Computed values

At the DFT-r2SCAN level, CrAs₂ (C2/m, No. 12) shows a shortest distance from Cr to another atom of 2.445 Å.